Simulation summary

Task: estimate the RPBE-D3//r2SCAN+rVV10 result for H2O/α-cristobalite SiO2(101) with 4.9 Cl nm⁻² (coverage 0.61 per nm², intact) (remark: not checked against measurements).
Answer: adsorption energy (negative if bound) -0.15 eV

Task: estimate the RPBE-D3//r2SCAN+rVV10 result for tricarbonyl(2,3-dimethylbutadiene)ruthenium adsorbed on amorphous Al2O3 with 7.2 OH per nm² (coverage 0.90 per nm², intact) (remark: not checked against measurements; one small patch, and a learned potential made the glass; the surface is metastable, as it has a lower form).
Answer: adsorption energy (negative if bound) -0.94 eV

Task: estimate the optB88-vdW//rev-vdW-DF2 result for the F adatom on Si-precovered tetragonal MoSi2(112) (Si termination plus 7.3 Si adatoms/nm²) (1.24 nm² cell) (remark: the same calculation in rev-vdW-DF2 missed its lab check on clean surfaces; the surface itself rearranges; the layer rearranges into a lower form than its reference; the search may have missed a lower arrangement of the layer).
Answer: adsorption energy (negative if bound) -5.37 eV and change in adsorption energy from the clean surface (positive if weaker) 0.23 eV

Q: What does r2SCAN+rVV10 give for BCl3 precursor or reactant on an unpassivated monoclinic HfO2(001) surface (coverage 0.95 per nm², intact) (remark: not checked against measurements; the surface is metastable, as it has a lower form; at best metastable, as a reacted form is lower in r2SCAN+rVV10; a bond of the surface opens)?
A: The adsorption energy (negative if bound) is -3.03 eV.

Q: What does vdW-DF2 give for HF/(2×2)-O/Ru(0001) with a quarter monolayer of hcp-site O (coverage 0.99 per nm², intact) (remark: not checked against measurements)?
A: The adsorption energy (negative if bound) is -0.34 eV.

Q: What does r2SCAN+rVV10 give for iPrOH adsorbed on bare α-MoO3(010) (coverage 0.77 per nm², intact)?
A: The adsorption energy (negative if bound) is -0.50 eV.

Q: What does r2SCAN+rVV10 give for SiMe3(NMe2) adsorbed on bare TiN(100) (coverage 0.86 per nm², intact) (remark: this method missed its lab check)?
A: The adsorption energy (negative if bound) is -1.21 eV.

Q: What does RPBE//rev-vdW-DF2 give for Mo(CH2CHCH2)Cp(CO)2 adsorbed on Mo(110) precovered with 1.1 (Cp) per nm² (1.75 nm² cell) (remark: the same calculation in rev-vdW-DF2 missed its lab check on clean surfaces; it may split as it lands)?
A: The adsorption energy (negative if bound) is -2.16 eV and the change in adsorption energy from the clean surface (positive if weaker) is 0.17 eV.

Task: estimate the rev-vdW-DF2//r2SCAN+rVV10 result for CH2F2/Si(100)-p(2×2), clean surface with buckled dimers (coverage 0.85 per nm², intact) (remark: the same calculation in r2SCAN+rVV10 missed its lab check).
Answer: adsorption energy (negative if bound) -0.27 eV

Task: estimate the rev-vdW-DF2 result for SiH3F/C54-TiSi2(111) (Si-terminated) (remark: this method missed its lab check; some starts fell apart, so it may be short-lived).
Answer: adsorption energy (negative if bound) -0.45 eV and formation energy (against HF(g), SiH4(g) and H2(g)) -1.55 eV

Task: estimate the optB88-vdW//rev-vdW-DF2 result for Ir(111) with adsorbed IrH(PF3)4 (remark: the same calculation in rev-vdW-DF2 missed its lab check; some starts fell apart, so it may be short-lived).
Answer: adsorption energy (negative if bound) -0.89 eV and formation energy (against Ir(s), HF(g), PH3(g) and H2(g)) -9.03 eV

Q: What does optB88-vdW//rev-vdW-DF2 give for a NO adsorbate on γ-phase TiAl(110) with Al termination (remark: the same calculation in rev-vdW-DF2 missed its lab check)?
A: The adsorption energy (negative if bound) is -3.94 eV and the formation energy (against NH3(g), H2O(g) and H2(g)) is 0.16 eV.

Task: estimate the rev-vdW-DF2//r2SCAN+rVV10 result for iPrOH adsorbed on Si0.5Ge0.5(100)-(2×1), with one H on each dimer atom (coverage 0.82 per nm², intact) (remark: not checked against measurements; one random arrangement of the alloy).
Answer: adsorption energy (negative if bound) -0.33 eV

Q: What does ωB97M-V//r2SCAN+rVV10 give for pyridine adsorbed on AlN(0001), with NH2 on three in four of the top Al atoms and NH3 on the rest (coverage 1.00 per nm², intact) (remark: not checked against measurements; the slab has an unscreened polarization field)?
A: The adsorption energy (negative if bound) is -0.60 eV.

Q: What does HSE06-D3//r2SCAN+rVV10 give for AsH3 on suspended monolayer hexagonal BN (coverage 0.74 per nm², intact) (remark: not checked against measurements)?
A: The adsorption energy (negative if bound) is -0.25 eV.

Task: estimate the ωB97M-V//r2SCAN+rVV10 result for W(CO)6 on the hydroxylated (-111) facet of monoclinic-phase ZrO2 bearing 4.5 bridging OH nm⁻² (coverage 0.75 per nm², intact) (remark: not checked against measurements).
Answer: adsorption energy (negative if bound) -0.77 eV